First-principles data

Calculations on the reaction CF2* → CF* + F* on Cu(111) with rev-vdW-DF2 (remark: not checked against measurements) yield a ΔrE for separately adsorbed species of -0.32 eV.